Relaxed structures from a DFT study of N on P's site at the In core of the 30° Shockley partial in InP (F-43m)

They can include metastable forms and reference structures, such as a clean host or a free molecule. Learned potentials proposed many of the starting structures, and made any amorphous part.

The defect in the dipole's cell (In288NP287), relaxed in r2SCAN:
576
Lattice="22.3452 -20.4671 0.9988 21.172 20.4671 -0.9253 0 0 16.707" pbc="T T T"
P 13.003 9.806 -0.407
In 27.549 7.217 -0.254
P 27.514 9.773 -0.256
In 29.911 10.634 -0.342
In 15.425 10.669 -0.287
P 15.447 13.24 -0.276
P 17.892 6.396 -0.227
P 25.142 6.373 -0.194
In 20.314 7.229 -0.19
P 20.284 9.785 -0.205
In 22.698 10.628 -0.201
P 22.7 13.185 -0.161
In 25.106 14.034 -0.197
In 17.884 14.051 -0.178
In 25.218 3.817 -0.132
P 17.965 16.606 -0.08
P 25.131 16.59 -0.114
In 20.385 17.477 -0.06
In 15.859 0.445 0.035
In 22.946 0.414 0.026
P 13.522 -0.48 0.14
In 28.003 -2.978 0.239
In 13.55 -3.036 0.294
P 30.527 -7.228 0.395
P 32.971 -3.745 0.377
In 11.178 -6.573 0.484
In 32.944 -6.317 0.491
P 11.228 -4.055 0.494
P 8.739 -7.289 0.62
In 6.348 -3.009 0.739
In 35.401 -2.913 0.863
P 6.391 -0.444 0.873
In 4.056 0.469 0.994
P 35.589 -0.373 1.145
P 42.904 -0.428 1.076
In 40.489 0.428 1.12
P 4.405 3.003 1.246
In 6.857 3.834 1.306
P 6.92 6.39 1.421
In 35.926 3.837 1.465
P 35.971 6.401 1.541
P 9.975 -0.639 1.634
In 9.358 7.209 1.618
P 11.891 2.925 1.718
P 33.515 3.112 1.688
In 31.151 7.269 1.696
P 31.134 9.819 1.728
In 11.792 10.678 1.667
In 14.301 3.833 1.845
P 14.241 6.392 1.763
P 28.764 6.38 1.827
In 16.664 7.246 1.848
P 16.644 9.808 1.814
In 26.313 10.625 1.84
In 28.831 3.819 1.887
P 21.524 6.378 1.906
In 23.937 7.222 1.896
P 23.904 9.779 1.885
In 19.07 10.639 1.879
P 19.086 13.197 1.915
P 26.306 13.182 1.877
In 21.502 14.049 1.932
P 31.25 -0.464 1.991
P 19.182 2.981 1.956
P 26.43 2.967 1.959
In 21.597 3.823 1.972
P 21.562 16.608 2.025
In 23.974 17.47 1.999
P 24.184 -0.442 2.111
In 12.244 0.412 2.143
In 19.349 0.43 2.136
In 26.589 0.413 2.071
In 21.919 -16.625 2.241
P 16.948 -0.425 2.186
P 19.508 -17.486 2.28
P 21.998 -14.067 2.332
In 24.414 -13.214 2.339
In 21.995 -6.394 2.339
P 21.93 -3.838 2.264
In 17.103 -2.98 2.3
In 24.345 -2.993 2.272
In 33.504 0.637 2.303
In 17.194 -13.207 2.388
P 24.442 -10.655 2.372
P 17.2 -10.65 2.423
In 19.608 -9.8 2.373
In 26.863 -9.809 2.417
P 26.854 -7.25 2.387
P 19.584 -7.242 2.357
In 14.754 -6.408 2.448
P 14.71 -3.849 2.409
P 29.23 -3.842 2.362
In 31.65 -2.958 2.402
In 29.275 -6.398 2.463
In 9.964 -3.106 2.478
P 31.725 -10.683 2.563
In 12.376 -9.825 2.568
P 12.358 -7.274 2.61
P 34.159 -7.216 2.605
In 7.535 -6.441 2.718
In 36.591 -6.388 2.823
P 7.561 -3.888 2.778
In 7.819 0.429 2.805
P 36.649 -3.83 2.922
In 39.097 -3.007 3.011
P 2.949 -0.435 3.092
In 0.552 0.435 3.139
P 39.347 -0.459 3.215
In 36.956 0.381 3.26
P 8.132 2.929 3.379
P 37.089 2.955 3.546
In 10.59 3.728 3.746
P 10.582 6.312 3.729
In 34.782 7.244 3.651
In 32.38 3.978 3.803
P 32.348 6.505 3.793
In 12.998 7.22 3.836
P 13.003 9.793 3.776
In 29.931 10.645 3.831
In 27.56 7.232 3.918
P 27.526 9.788 3.919
In 15.427 10.647 3.902
P 15.449 13.21 3.926
P 15.525 2.976 3.971
P 30.035 2.964 3.967
In 17.951 3.828 4.028
In 25.222 3.819 4.04
P 17.881 6.389 3.951
P 25.154 6.377 3.98
In 20.305 7.227 3.988
P 20.282 9.786 3.969
In 22.698 10.636 3.975
P 22.71 13.197 4.011
In 17.876 14.046 4.007
In 25.121 14.052 3.978
In 30.123 0.386 4.121
P 22.817 2.97 4.066
P 17.937 16.603 4.107
P 25.187 16.615 4.059
In 20.358 17.467 4.122
P 27.733 -0.454 4.205
P 20.587 -0.436 4.21
In 15.662 0.43 4.237
In 22.984 0.418 4.192
P 23.117 -17.476 4.328
In 25.54 -16.614 4.338
In 20.722 -2.989 4.348
In 18.307 -16.633 4.382
P 25.623 -14.057 4.433
In 20.791 -13.213 4.427
P 23.207 -7.244 4.436
In 18.379 -6.397 4.449
P 18.32 -3.841 4.381
P 25.564 -3.848 4.381
In 27.984 -2.996 4.425
P 13.222 -0.435 4.369
P 18.385 -14.07 4.467
In 28.049 -13.21 4.501
P 20.811 -10.652 4.461
P 28.089 -10.648 4.518
In 16.002 -9.808 4.523
In 23.225 -9.802 4.457
P 15.977 -7.254 4.518
In 25.626 -6.403 4.464
In 13.477 -2.987 4.476
P 13.606 -10.675 4.616
In 30.516 -9.795 4.631
P 30.532 -7.223 4.571
P 32.989 -3.728 4.552
In 11.117 -6.367 4.673
In 32.951 -6.31 4.665
P 11.06 -3.773 4.688
P 8.736 -7.266 4.796
In 6.432 -3 4.907
In 35.453 -2.961 5.026
P 6.721 -0.438 4.996
In 4.269 0.428 5.134
In 33.602 0.64 5.109
P 42.867 -0.441 5.281
P 35.86 -0.462 5.443
In 40.476 0.431 5.352
P 4.436 2.982 5.41
In 6.876 3.816 5.463
P 6.929 6.379 5.584
In 35.951 3.88 5.666
P 35.98 6.43 5.735
In 9.361 7.209 5.787
In 11.791 10.682 5.843
P 11.84 2.89 5.927
P 33.565 3.088 5.857
P 14.227 6.369 5.949
In 31.148 7.283 5.905
P 31.133 9.828 5.914
In 14.272 3.803 6.035
In 28.817 3.828 6.034
P 28.761 6.388 6.003
In 16.653 7.232 6.03
P 16.64 9.796 6.005
In 26.312 10.618 6.015
P 19.19 2.98 6.128
P 26.421 2.968 6.136
In 21.605 3.821 6.146
P 21.526 6.377 6.079
In 23.94 7.219 6.068
P 23.902 9.776 6.058
In 19.067 10.632 6.056
P 19.088 13.191 6.091
P 26.299 13.173 6.056
In 21.504 14.048 6.106
P 31.481 -0.38 6.192
P 21.568 16.608 6.191
In 23.978 17.48 6.157
P 16.971 -0.435 6.283
P 24.156 -0.445 6.309
In 19.367 0.429 6.271
In 26.548 0.414 6.284
In 21.912 -16.618 6.424
P 19.501 -17.48 6.466
P 21.996 -14.06 6.51
In 24.41 -13.201 6.518
P 24.444 -10.643 6.548
P 19.582 -7.239 6.543
In 21.994 -6.394 6.523
P 14.711 -3.861 6.535
P 21.927 -3.839 6.452
P 29.261 -3.815 6.535
In 17.103 -2.989 6.456
In 24.342 -2.996 6.457
In 17.207 -13.196 6.571
P 17.204 -10.641 6.61
In 19.611 -9.795 6.556
In 26.867 -9.797 6.598
P 26.866 -7.236 6.564
In 14.76 -6.418 6.605
In 29.291 -6.377 6.639
In 31.683 -2.905 6.579
In 12.102 0.405 6.564
P 31.727 -10.683 6.737
In 12.382 -9.843 6.701
P 12.364 -7.29 6.697
P 34.158 -7.212 6.783
In 7.529 -6.458 6.905
In 9.927 -3.105 6.916
In 36.591 -6.394 7.02
P 7.529 -3.909 6.996
P 36.642 -3.839 7.132
In 39.082 -2.996 7.205
P 2.982 -0.424 7.192
In 7.676 0.447 7.228
In 0.579 0.436 7.282
P 39.316 -0.447 7.451
In 36.929 0.439 7.597
P 8.088 2.967 7.579
P 9.929 -0.629 7.739
P 37.094 2.995 7.756
In 34.771 7.257 7.844
In 10.559 3.751 7.942
P 10.574 6.331 7.909
In 32.375 3.879 7.96
P 32.362 6.436 7.966
In 12.995 7.231 8.014
P 13.003 9.806 7.954
In 29.913 10.63 8.015
P 15.554 2.979 8.144
P 30.002 3 8.135
P 17.892 6.396 8.128
In 27.553 7.214 8.101
P 20.283 9.785 8.145
P 27.515 9.771 8.097
In 22.698 10.628 8.15
In 15.427 10.661 8.089
P 15.451 13.229 8.127
In 30.197 0.457 8.23
P 22.814 2.967 8.248
In 17.967 3.843 8.199
In 25.222 3.816 8.224
P 25.145 6.372 8.16
In 20.313 7.229 8.162
P 22.699 13.185 8.188
In 17.886 14.048 8.184
In 25.105 14.034 8.153
P 25.13 16.591 8.236
P 17.964 16.604 8.276
In 20.384 17.475 8.299
P 20.542 -0.43 8.398
P 27.803 -0.434 8.356
In 15.859 0.445 8.388
In 22.951 0.414 8.387
P 23.126 -17.476 8.5
In 25.55 -16.615 8.499
In 20.704 -2.983 8.526
P 13.521 -0.48 8.493
In 18.321 -16.625 8.579
P 25.628 -14.058 8.599
In 20.797 -13.208 8.609
P 20.819 -10.649 8.64
In 23.232 -9.797 8.637
P 23.218 -7.24 8.614
In 18.364 -6.392 8.629
In 25.638 -6.393 8.641
P 18.296 -3.833 8.561
P 25.584 -3.836 8.557
In 13.549 -3.037 8.646
In 28.007 -2.979 8.597
P 18.391 -14.064 8.651
In 28.057 -13.22 8.668
P 28.091 -10.654 8.692
In 15.986 -9.803 8.704
P 15.956 -7.244 8.7
P 30.53 -7.222 8.749
P 32.974 -3.73 8.736
P 13.579 -10.648 8.801
In 30.517 -9.795 8.806
In 11.179 -6.574 8.835
In 32.948 -6.307 8.842
P 11.227 -4.056 8.846
P 8.74 -7.293 8.974
In 6.347 -3.008 9.09
In 35.42 -2.931 9.215
P 6.39 -0.443 9.225
In 4.055 0.471 9.344
P 42.921 -0.432 9.465
In 40.512 0.424 9.545
P 4.406 3.006 9.597
P 35.684 -0.417 9.67
In 6.858 3.839 9.658
P 6.923 6.396 9.775
In 35.937 3.84 9.891
P 35.975 6.401 9.917
P 9.973 -0.639 9.982
In 9.36 7.219 9.972
In 11.796 10.7 10.024
P 11.891 2.925 10.072
P 33.526 3.098 10.059
P 14.242 6.391 10.119
In 31.156 7.261 10.066
P 31.135 9.812 10.087
In 14.301 3.833 10.199
P 28.765 6.381 10.185
In 16.666 7.241 10.206
In 23.937 7.223 10.247
P 16.65 9.801 10.181
P 23.903 9.78 10.236
In 19.074 10.635 10.234
In 26.312 10.624 10.192
P 26.306 13.181 10.227
P 19.182 2.98 10.309
P 26.433 2.967 10.317
In 21.597 3.823 10.324
In 28.833 3.822 10.251
P 21.524 6.378 10.258
P 19.093 13.192 10.271
In 21.508 14.044 10.286
P 31.29 -0.435 10.364
In 26.605 0.414 10.446
P 21.57 16.602 10.377
In 23.979 17.469 10.352
P 16.947 -0.426 10.539
P 24.196 -0.438 10.472
In 12.243 0.412 10.495
In 19.348 0.429 10.489
In 21.924 -16.623 10.605
P 21.932 -3.835 10.618
In 24.347 -2.99 10.628
P 19.513 -17.486 10.655
P 22.002 -14.064 10.689
In 24.418 -13.21 10.696
P 24.447 -10.65 10.726
In 19.609 -9.798 10.73
P 19.585 -7.241 10.712
P 26.865 -7.241 10.741
In 21.997 -6.392 10.694
P 29.251 -3.826 10.718
In 17.102 -2.98 10.653
In 33.561 0.624 10.652
In 17.198 -13.206 10.752
P 17.202 -10.649 10.78
In 26.868 -9.801 10.773
In 14.753 -6.408 10.8
In 29.287 -6.382 10.82
P 14.709 -3.85 10.762
In 9.963 -3.106 10.829
In 31.675 -2.932 10.779
P 31.731 -10.671 10.917
In 12.376 -9.827 10.916
P 12.357 -7.275 10.96
P 34.167 -7.187 10.962
In 7.535 -6.44 11.069
P 7.56 -3.887 11.128
In 36.588 -6.333 11.211
In 7.822 0.431 11.155
P 36.639 -3.758 11.334
In 39.105 -3.007 11.369
P 2.971 -0.438 11.451
In 0.582 0.437 11.508
P 39.3 -0.458 11.629
P 8.134 2.932 11.73
In 36.874 0.301 11.903
P 37.076 2.908 11.97
In 34.772 7.26 12.008
In 10.592 3.731 12.098
P 10.585 6.317 12.082
P 13.005 9.801 12.127
In 32.4 3.938 12.192
P 32.355 6.474 12.158
In 13 7.226 12.188
In 29.928 10.649 12.183
P 15.525 2.975 12.324
P 30.039 2.968 12.331
P 17.885 6.382 12.306
P 25.151 6.379 12.333
In 20.307 7.225 12.341
In 27.557 7.234 12.272
P 20.286 9.783 12.323
P 27.525 9.791 12.272
In 22.701 10.633 12.328
In 15.427 10.659 12.258
P 15.455 13.226 12.286
In 25.125 14.05 12.331
P 22.816 2.971 12.419
In 17.952 3.824 12.382
In 25.219 3.822 12.394
P 22.715 13.194 12.366
In 17.887 14.044 12.362
P 25.192 16.613 12.413
In 22.982 0.419 12.545
In 30.186 0.397 12.517
P 17.952 16.596 12.46
In 20.371 17.458 12.476
P 20.585 -0.435 12.563
P 27.782 -0.441 12.572
In 15.66 0.428 12.59
P 23.13 -17.473 12.687
In 25.551 -16.608 12.693
P 18.319 -3.841 12.734
P 25.572 -3.841 12.735
In 20.722 -2.988 12.701
P 13.22 -0.435 12.722
In 18.296 -16.659 12.761
P 18.379 -14.088 12.828
P 25.632 -14.049 12.787
In 20.786 -13.22 12.782
P 20.81 -10.656 12.816
In 23.225 -9.802 12.81
P 23.211 -7.243 12.79
In 18.378 -6.396 12.803
In 25.632 -6.398 12.817
In 13.476 -2.987 12.828
In 27.994 -2.988 12.778
In 28.057 -13.196 12.855
P 28.104 -10.631 12.871
In 16.001 -9.805 12.878
P 15.976 -7.252 12.871
P 30.565 -7.184 12.924
P 33.066 -3.629 12.915
P 13.601 -10.663 12.971
In 30.532 -9.764 12.984
In 11.115 -6.365 13.023
In 32.987 -6.232 13.018
P 11.058 -3.771 13.04
P 8.734 -7.263 13.148
In 6.435 -3 13.26
In 35.519 -2.632 13.42
P 6.735 -0.439 13.35
In 4.288 0.429 13.489
In 33.823 0.53 13.461
P 42.889 -0.451 13.639
N 35.83 -0.435 13.746
In 40.504 0.414 13.713
P 4.444 2.985 13.764
In 6.883 3.821 13.816
P 6.935 6.385 13.937
In 35.944 3.932 14.041
P 35.974 6.466 14.094
In 9.365 7.219 14.138
P 33.603 3.01 14.224
In 11.797 10.699 14.191
P 11.84 2.89 14.279
P 14.228 6.368 14.299
In 31.145 7.284 14.253
P 31.13 9.83 14.264
In 14.272 3.802 14.387
In 28.813 3.832 14.392
P 21.526 6.377 14.434
P 28.757 6.391 14.356
In 16.655 7.229 14.381
In 23.938 7.22 14.422
P 16.645 9.792 14.351
P 23.902 9.777 14.413
In 19.072 10.629 14.409
In 26.311 10.619 14.37
P 19.096 13.187 14.445
P 26.299 13.174 14.412
P 19.189 2.979 14.482
P 26.417 2.969 14.488
In 21.603 3.822 14.499
In 21.511 14.044 14.461
P 21.576 16.602 14.547
In 23.985 17.477 14.51
P 16.969 -0.435 14.636
P 31.592 -0.362 14.566
In 19.364 0.428 14.624
In 26.55 0.415 14.63
P 24.157 -0.444 14.658
P 19.52 -17.495 14.826
In 21.922 -16.616 14.78
P 21.928 -3.838 14.804
In 17.102 -2.988 14.809
In 24.342 -2.994 14.808
P 21.998 -14.059 14.864
In 17.21 -13.191 14.927
In 24.412 -13.198 14.872
P 24.448 -10.64 14.901
In 19.612 -9.794 14.909
In 26.871 -9.792 14.95
P 19.583 -7.238 14.896
P 26.873 -7.231 14.915
In 21.995 -6.394 14.875
P 14.71 -3.859 14.888
P 29.269 -3.808 14.888
In 31.687 -2.894 14.929
In 12.102 0.405 14.918
P 17.204 -10.637 14.964
In 14.759 -6.415 14.958
In 29.299 -6.371 14.99
P 31.733 -10.671 15.089
In 12.376 -9.832 15.053
P 12.361 -7.282 15.05
P 34.162 -7.189 15.13
In 7.529 -6.456 15.258
In 36.576 -6.32 15.339
In 9.928 -3.104 15.27
P 7.529 -3.907 15.351
P 36.638 -3.74 15.462
P 3 -0.427 15.543
In 39.104 -2.985 15.553
In 36.751 0.32 15.624
In 0.602 0.435 15.63
In 7.68 0.448 15.584
P 39.219 -0.433 15.746
P 8.089 2.968 15.933
P 9.931 -0.629 16.097
P 37.072 2.902 16.058
In 34.756 7.28 16.198
In 10.56 3.751 16.295
In 32.381 3.868 16.288
P 10.575 6.331 16.26
P 32.357 6.43 16.307
In 12.996 7.231 16.363
P 15.554 2.98 16.497
P 30.004 2.995 16.482
In 30.209 0.448 16.56
P 22.811 2.967 16.601
In 17.967 3.843 16.553
P 20.538 -0.43 16.749
P 27.806 -0.433 16.696
P 23.136 -17.476 16.852
In 18.286 -16.657 16.913
In 25.558 -16.614 16.852
P 18.296 -3.833 16.913
P 25.581 -3.838 16.908
In 20.703 -2.983 16.878
P 18.38 -14.088 17
P 25.63 -14.058 16.952
In 20.786 -13.22 16.96
In 28.058 -13.221 17.021
P 20.814 -10.657 16.992
P 28.091 -10.656 17.045
In 23.228 -9.802 16.989
P 23.216 -7.243 16.966
In 18.364 -6.391 16.982
In 25.636 -6.395 16.992
In 15.985 -9.799 17.057
P 15.956 -7.241 17.053
P 13.574 -10.631 17.154
In 30.516 -9.799 17.159
